DFT results

| formula | symmetry | case | functional | calculated band-gap energy [eV] |
|---|---|---|---|---|
| Cs4RuO4 | - | (010)-oriented slab, about 13 Å thick (on the ordered crystal's own axes) | HSE06 | 1.41 |
| RbMgIrCl6 | P312 | (11-20) slab, 12.5 Å film | HSE06 | 2.50 |
| Sc6Ru5Co | Immm | (001) surface, 13.4 Å film | HISS | 0.00 |
| ordered Mg0.5Hg0.25Zn0.25S | I-42m | - | HSEsol | 2.78 |
| RhIn2 | - | (10-10)-oriented slab, about 13 Å thick | HSE06 | 0.00 |
| HfRhPtIn | I-4m2 | (100) slab, 4.2 Å film | PBEsol | 0.00 |
| Lu2Au2In | P4/mbm | - | HSE06 | 0.00 |
| ordered Hg0.5Zn0.5S0.75Te0.25 | P3m1 | (11-20) slab, 8.1 Å film | r2SCAN | 1.39 |